Calculated properties

Q: What does r²SCAN give for orthorhombic Sr2 Zn3 in Cmce?
A: The interband ε2 (0.5 eV) is 86, the interband ε2 (0.75 eV) is 52, the interband ε2 (1 eV) is 39, the interband ε2 (1.25 eV) is 30, the interband ε2 (1.5 eV) is 22 and the interband ε2 (2 eV) is 11.

Task: estimate the r²SCAN result for tetragonal Fe2B in I4/mcm.
Answer: interband ε2 (0.5 eV) 53, interband ε2 (0.75 eV) 55, interband ε2 (1 eV) 34, interband ε2 (1.25 eV) 29, interband ε2 (1.5 eV) 27 and interband ε2 (2 eV) 21

Task: estimate the r²SCAN result for Mg3Pt12Cu in P4/mmm.
Answer: interband ε2 (3 eV) 12 and interband ε2 (5 eV) 4.7

Q: What does r²SCAN give for cubic Ba1 Pd3 S4 in Pm-3n?
A: The interband ε2 (3 eV) is 8.2 and the interband ε2 (5 eV) is 4.4.

Task: estimate the r²SCAN result for monoclinic Ge1 Ir1 Sc2 in P21/m.
Answer: interband ε2 (0.5 eV) 37, interband ε2 (0.75 eV) 26, interband ε2 (1 eV) 24, interband ε2 (1.25 eV) 20, interband ε2 (1.5 eV) 21 and interband ε2 (2 eV) 18

Task: estimate the r²SCAN result for rhombohedral C3 In2 Ti5 in R-3m.
Answer: interband ε2 (0.5 eV) 37, interband ε2 (0.75 eV) 28, interband ε2 (1 eV) 24, interband ε2 (1.25 eV) 19, interband ε2 (1.5 eV) 18 and interband ε2 (2 eV) 20

Task: estimate the r²SCAN result for tetragonal Ba1 Mg6 Sn2 in P4/mmm.
Answer: interband ε2 (0.5 eV) 36, interband ε2 (0.75 eV) 39, interband ε2 (1 eV) 35, interband ε2 (1.25 eV) 34, interband ε2 (1.5 eV) 34 and interband ε2 (2 eV) 25

Task: estimate the r²SCAN result for tetragonal Ni1 Pt3 Zn4 in I4/mmm.
Answer: interband ε2 (3 eV) 11 and interband ε2 (5 eV) 7.0

Q: What does r²SCAN give for tetragonal Ag1 Au1 Y1 in I4mm?
A: The interband ε2 (0.5 eV) is 6.8, the interband ε2 (0.75 eV) is 7.5, the interband ε2 (1 eV) is 8.6, the interband ε2 (1.25 eV) is 13, the interband ε2 (1.5 eV) is 18 and the interband ε2 (2 eV) is 21.

Task: estimate the r²SCAN result for orthorhombic Ge1 Ni1 Sm1 in Pnma.
Answer: interband ε2 (3 eV) 13 and interband ε2 (5 eV) 9.9

Q: What does r²SCAN give for rhombohedral Al2 Au4 Sc1 Y1 in R-3m?
A: The interband ε2 (3 eV) is 8.8 and the interband ε2 (5 eV) is 7.8.

Q: What does r²SCAN give for rhombohedral Ag1 Al1 Cu2 Y4 in R-3m?
A: The interband ε2 (3 eV) is 10 and the interband ε2 (5 eV) is 6.0.

Q: What does r²SCAN give for monoclinic In1 Ni1 Sn3 in C2/m?
A: The interband ε2 (3 eV) is 16 and the interband ε2 (5 eV) is 4.4.

Task: estimate the r²SCAN result for tetragonal Au2 Mg1 Si1 Sr1 in I-4m2.
Answer: interband ε2 (3 eV) 8.2 and interband ε2 (5 eV) 5.1

Q: What does r²SCAN give for tetragonal Ir1 La2 O2 P2 Zr1 in P-4m2?
A: The interband ε2 (0.5 eV) is 2.3, the interband ε2 (0.75 eV) is 3.6, the interband ε2 (1 eV) is 16, the interband ε2 (1.25 eV) is 7.5, the interband ε2 (1.5 eV) is 2.8 and the interband ε2 (2 eV) is 4.2.

Task: estimate the r²SCAN result for hexagonal ordered Sc2Ge0.5Si0.5N in P-6m2.
Answer: interband ε2 (3 eV) 11 and interband ε2 (5 eV) 8.2

Q: What does r²SCAN give for cubic Ag1 In1 Sc1 Zn1 in F-43m?
A: The interband ε2 (3 eV) is 14 and the interband ε2 (5 eV) is 8.4.

Task: estimate the r²SCAN result for rhombohedral La1 S1 Se1 Y1 in R3m.
Answer: interband ε2 (0.5 eV) 85, interband ε2 (0.75 eV) 25, interband ε2 (1 eV) 40, interband ε2 (1.25 eV) 13, interband ε2 (1.5 eV) 6.0 and interband ε2 (2 eV) 3.1

Q: What does r²SCAN give for hexagonal Al3 Mg4 in P63/m?
A: The interband ε2 (0.5 eV) is 213, the interband ε2 (0.75 eV) is 114, the interband ε2 (1 eV) is 61, the interband ε2 (1.25 eV) is 46, the interband ε2 (1.5 eV) is 31 and the interband ε2 (2 eV) is 15.

Task: estimate the r²SCAN result for hexagonal Al2 Mn1 Nb6 in P-62m.
Answer: interband ε2 (0.5 eV) 70, interband ε2 (0.75 eV) 49, interband ε2 (1 eV) 40, interband ε2 (1.25 eV) 36, interband ε2 (1.5 eV) 33 and interband ε2 (2 eV) 25

Task: estimate the r²SCAN result for NbSn in P213.
Answer: interband ε2 (0.5 eV) 52, interband ε2 (0.75 eV) 32, interband ε2 (1 eV) 28, interband ε2 (1.25 eV) 24, interband ε2 (1.5 eV) 23 and interband ε2 (2 eV) 17

Q: What does r²SCAN+rVV10 give for antiperovskite Nd3PbN?
A: The interband ε2 (0.5 eV) is 24, the interband ε2 (0.75 eV) is 3.3, the interband ε2 (1 eV) is 22, the interband ε2 (1.25 eV) is 27, the interband ε2 (1.5 eV) is 21 and the interband ε2 (2 eV) is 14.

Q: What does r²SCAN give for tetragonal Au2 Mg1 Sc2 in P4/mbm?
A: The interband ε2 (0.5 eV) is 68, the interband ε2 (0.75 eV) is 42, the interband ε2 (1 eV) is 36, the interband ε2 (1.25 eV) is 26, the interband ε2 (1.5 eV) is 19 and the interband ε2 (2 eV) is 16.

Q: What does r²SCAN give for BaMg6Cd2 in P4/mmm?
A: The interband ε2 (0.5 eV) is 79, the interband ε2 (0.75 eV) is 45, the interband ε2 (1 eV) is 45, the interband ε2 (1.25 eV) is 47, the interband ε2 (1.5 eV) is 25 and the interband ε2 (2 eV) is 14.